First-principles data

[RPBE] Ru2CoNiSi8 (P4mm, tetragonal) (remark: doubtful: it includes the strain energy of another functional's geometry): formation energy = -0.3 eV per atom
[PBE] ordered Nb0.5Ta0.5 (Cmmm, orthorhombic) (remark: doubtful: it includes the strain energy of another functional's geometry): formation energy = 0.0 eV per atom
[PBEsol] Ti2Al3C4 (P63/mmc): formation energy = -0.4 eV per atom
[PET-MAD-S 1.6 (machine-learned potential)] GaSb (Pm-3m): formation energy = 0.3 eV per atom [experiment: GaSb (F-43m): formation enthalpy -41.86 kJ/mol (298 K)]
[PBE] Ca6Mg17Mn6 (Fm-3m, cubic): formation energy = 0.1 eV per atom
[revPBE] CsAg3O2 (P-3m1, trigonal): formation energy = -0.5 eV per atom
[r2SCAN] B2PSb (P3m1, trigonal) (remark: doubtful: it includes the strain energy of another functional's geometry): formation energy = 0.1 eV per atom
[r2SCAN] ordered WGe0.5Si1.5 (C2/m, monoclinic) (remark: doubtful: it includes the strain energy of another functional's geometry): formation energy = -0.2 eV per atom
[PBE] HfSn3S8 (R-3m, rhombohedral): formation energy = -0.6 eV per atom
[PBE] ordered SrHf0.5Ti0.5O3 (P4/mcc, tetragonal): formation energy = -3.3 eV per atom
[PBE+U] BiNiPbO5 (C2/m, monoclinic): formation energy = -1.2 eV per atom
[r2SCAN] SbNbO4 (Cmmm, orthorhombic) (remark: doubtful: it includes the strain energy of another functional's geometry): formation energy = -2.0 eV per atom